DFT results

compound & space group & case & method & remark & result \\
\hline
Zn$_3$S$_2$Te & I$\bar{4}$m2, #119 & - & PBE & - & volume per atom 23.0 Å³/atom \\
Zn$_2$SeTe & Pm, #6 & ordered Pm structure with 44% unlike-atom pairs & PET-OMat-S (machine-learned potential) & - & ΔH$_f$ -0.57 eV atom⁻¹ \\
Zn$_4$S$_3$Te & Cm, #8 & (001) plane strained biaxially by -2% & HSE06@PBE & - & calculated minimum direct band gap 1.694 eV \\
AgIn & P3m1, #156 & uniaxial strain ε = +1.6% along [0001] & PBE & - & average band velocity magnitude at E$_F$ 9.243 10⁵ m/s \\
KLaC$_2$O$_6$ & Cm, #8 & - & PBEsol & - & volume per atom 13.4 Å³/atom \\
MnCo & Pm$\bar{3}$m, #221 & - & PBEsol & - & lattice constant a 2.809 Å; density 8.531 g/cm³; mean nearest-neighbour (NN) spacing 2.433 Å; d$_{min}$(Mn–first shell) 2.433 Å; maximum distance from Mn to its first-shell neighbors 2.433 Å \\
WReS$_2$Te$_2$ & P$\bar{6}$m2, #187 & - & PBE+D3(BJ) & - & lattice constant a 3.378 Å; c-axis length 12.64 Å; density 9.164 g/cm³; mean nearest-neighbour (NN) spacing 2.558 Å \\
Rb2KCs3Cl3Br3 & Cmm2 & +3.6% biaxial strain in (010), no Poisson relaxation & PET-OMat-S (machine-learned potential) & - & energy difference ΔE with respect to the unstrained lattice 8.219 meV/atom; average in-plane stress (tensile positive) 0.844 GPa \\
TaSi$_5$C$_6$ & P3m1, #156 & - & LDA & - & density 5.022 g/cm³; mean nearest-neighbour (NN) spacing 1.899 Å; lattice constant a 3.110 Å; c-axis length 15.53 Å; avg. NN distance at the Ta site (4 neighbors) 2.049 Å \\
K2Ni4O7 & P-31m & - & PBE+U & - & net spin moment 0.00 μB per atom \\
GaAlAs$_2$ & P3m1, #156 & - & r2SCAN & - & volume per atom 22.8 Å³/atom \\
Ru$_5$Ga$_3$ & Cmmm, #65 & fixed Ni$_5$Ga$_3$ cell & PBE & - & calculated bandgap 0.00 eV \\
HfZr2TiO8 & C222 & -3% biaxial strain in the (001) plane, other dimensions held & mBJ & doubtful & hole eff. mass (directional harmonic avg.) 2.886 m₀ \\
VMoN2 & P3m1 & - & PET-OMat-S (machine-learned potential) & - & ΔH$_f$ -0.83 eV atom⁻¹ \\
LaLuO$_3$ & P3m1, #156 & - & PBEsol & doubtful & conduction-band effective mass 1.11 m₀ \\
AlBN$_2$ & Pmc2$_1$, #26 & uniaxial strain ε = +3% along [100] & HSE06@PBE & - & calculated minimum direct band gap 5.795 eV \\
PbZrO$_3$ & Amm2, #38 & - & CHGNet 0.3.0 (machine-learned potential) & without LO-TO splitting & highest-frequency Γ mode without LO–TO splitting 510 cm⁻¹ \\
Hg2MgS2Se & I-4m2 & - & PBEsol & doubtful: the gap is so narrow that the bands may be inverted & conduction-band effective mass 0.04 m₀ \\
Pb2SSe & R-3m & - & PBEsol & - & ΔH$_f$ -0.54 eV atom⁻¹ \\
GeTi2O6 & C2 & - & PBEsol & doubtful & density 2.852 g/cm³; lattice constant b 5.595 Å; c-axis length 5.951 Å; angle between the a and c axes of the conventional cell 92.35 deg \\
Ru$_2$CoSn & Fm$\bar{3}$m, #225 & - & MACE-MPA-0 (machine-learned potential) & - & volume per atom 14.6 Å³/atom \\
HfNb5N6 & C2/m & - & PBE & - & d$_{min}$(Hf–first shell) 2.168 Å; maximum distance from Hf to its first-shell neighbors 2.229 Å \\
Ti$_3$PtSi$_4$ & Pm, #6 & - & PET-OMat-S (machine-learned potential) & - & G$_{VRH}$ 53.84 GPa; isotropic Young's modulus in the Voigt–Reuss–Hill (VRH) scheme 143.1 GPa; ν$_{VRH}$ 0.329; longitudinal sound velocity v$_l$ (polycrystalline) 5.817 km s⁻¹; transverse sound velocity v$_t$ of the polycrystalline aggregate 2.934 km s⁻¹; θ$_D$ from the mean sound velocity 397.4 K \\
LaLuY2O6 & P3m1 & -0.75% biaxial strain in the (0001) plane & PW91 & doubtful: it includes the strain energy of another functional's geometry & energy difference ΔE with respect to the unstrained lattice 2.919 meV/atom \\